Task: estimate the WC result for Hf2Ti2CN3 (space group Pmm2, No. 25) (shear strain of +3.6% between the [010] and [001] directions).
Answer: electronic density of states near the Fermi level (within about 0.2 eV) 0.360 states/eV per atom

Task: estimate the PBEsol result for V2HfTa2C5 (space group Immm, No. 71) (remark: doubtful: the k-mesh, or the interpolation on it, may be too coarse).
Answer: electronic density of states near the Fermi level (within about 0.2 eV) 0.370 states/eV per atom

Task: estimate the LDA result for Ga5PSb4 (space group P4/mmm, No. 123) (remark: doubtful).
Answer: electronic density of states near the Fermi level (within about 0.2 eV) 0.460 states/eV per atom

Q: What does vdW-DF-cx give for NbSbCl (space group P3m1, No. 156)?
A: The electronic density of states near the Fermi level (within about 0.2 eV) is 0.548 states/eV per atom and the average band velocity magnitude at EF is 4.132 10⁵ m/s.

Task: estimate the PBEsol result for Co3Pd (space group Imm2, No. 44).
Answer: electronic density of states near the Fermi level (within about 0.2 eV) 0.904 states/eV per atom, average band velocity magnitude at EF 3.328 10⁵ m/s, degree of spin polarisation around EF -69.23 % and maximum site-projected spin moment 1.737 Bohr magnetons

Task: estimate the r2SCAN result for HAsSe3 (space group R-3, No. 148) (in the unit cell of HAsS3).
Answer: electronic density of states near the Fermi level (within about 0.2 eV) 0.391 states/eV per atom

Q: What does WC give for HfV (space group P-6m2)?
A: The electronic density of states near the Fermi level (within about 0.2 eV) is 1.330 states/eV per atom, the average band velocity magnitude at EF is 2.270 10⁵ m/s, the degree of spin polarisation around EF is 53.78 % and the maximum site-projected spin moment is 1.150 Bohr magnetons.

Q: What does PBE give for a sheet of NaGaSSe?
A: The electronic density of states near the Fermi level (within about 0.2 eV) is 1.387 states/eV per atom.

Q: What does r2SCAN give for SnSSe (space group P63mc, No. 186)?
A: The electronic density of states near the Fermi level (within about 0.2 eV) is 0.334 states/eV per atom.

Task: estimate the r2SCAN+rVV10 result for Zr2WAlN4 (space group Cm, No. 8) (remark: doubtful: the average over energy may be far from the value at the Fermi level itself, and can even change the other way).
Answer: electronic density of states near the Fermi level (within about 0.2 eV) 0.257 states/eV per atom

Task: estimate the LDA result for Cs2AuBiI6 (space group P4/mmm, No. 123) (remark: doubtful).
Answer: electronic density of states near the Fermi level (within about 0.2 eV) 0.149 states/eV per atom

Q: What does r2SCAN give for BaYCu2O5 (space group P4/mmm) (-2.25% biaxial strain in the (001) plane, other dimensions held)?
A: The electronic density of states near the Fermi level (within about 0.2 eV) is 0.433 states/eV per atom and the average in-plane stress (tensile positive) is -10.89 GPa.